* silicon on the gallium site near the interface of Al2O3 on cation-terminated In0.5Ga0.5As(001), 3.7 Å into the In0.5Ga0.5As from interface 1, the upper cation-terminated (001) face of In0.5Ga0.5As against Al2O3: HISS (remark: one site in one model; one charge is only metastable; includes a wider rearrangement of the stack; the same calculation in HSE06 missed its lab check) transition level above valence band of In0.5Ga0.5As (+1/0) 1.56 eV, transition level above valence band of In0.5Ga0.5As (+1/-1) 1.40 eV, transition level above valence band of In0.5Ga0.5As (0/-1) 1.24 eV